Simulation summary

compound  system  method  remark  gallium-71 quadrupolar coupling C_Q [MHz]  η (EFG)
amorphous InGaZnO₄ with a low mass density of 5.53 g cm⁻³  Ga atom (neighbours O at 1.80, 1.83, 1.86 and 1.87 Å; nearest metal Zn at 2.92 Å; 2.41 Å from the defect) at interstitial H (charge +1; as a hydroxyl; nearest metals Ga at 2.4 Å, In at 2.7 Å, Ga at 2.8 Å, Zn at 2.9 Å and Ga at 2.9 Å)  r2SCAN  such values missed their lab check; a learned potential made the glass  -16.4  0.86